First-principles data

HSE12s gives ordered In0.5Ga0.5Te0.75S0.25 (Cmcm, No. 63) (remark: doubtful: it includes the strain energy of another functional's geometry) an energy relative to the Fmm2 order of 3.536 meV/atom. SCAN predicts that ordered Ga0.2Al0.8P (I-4m2, No. 119) has a volume of 20.4 Å³/atom. TM gives Ba3SrFe2O9 (P-3m1, No. 164) (remark: doubtful) a hole mass (harmonic mean over directions) of 2.056 m_e. DFT-r2SCAN gives TaZnAl2 (P4/mmm, No. 123) a longitudinal speed of sound in a polycrystal of 5.561 km/s, a transverse speed of sound in a polycrystal of 3.217 km/s and an elastic Debye temperature of 428.9 K. PET-OMat-S (machine-learned potential) gives Nb5Ag2 (I4/mmm, No. 139) (-1.2% isotropic strain within the (110) plane) a volume of 18.0 Å³/atom. MACE-MPA-0 (machine-learned potential) gives Pd4CuIn (F-43m, No. 216) a lowest optical phonon at the zone centre (negative if imaginary) of -84.02 cm⁻¹. HISS gives FeNb2TeS5 (Cm) a largest spin moment on one atom of 2.701 μB. PET-MAD-S 1.6 (machine-learned potential) gives Cs2PdF3Cl (Amm2, No. 38) a volume of 25.9 Å³/atom.